Computed values

1. γ-TiAl (P4/mmm), As substituting for Al, 12.5% As: vdW-DF-C09 density of states within about 0.4 eV of the Fermi level 0.779 states/eV per atom
2. CoRh5Mo2 (Amm2), neutral Mo on the Rh site (site 2 of 3), calculated in a cell of 32 atoms: r2SCAN meta-GGA density of states within about 0.4 eV of the Fermi level 0.675 states/eV per atom, spin polarisation near the Fermi level 2.62 %, net spin moment of the cell 5.851 μB, largest spin moment on one atom 1.672 μB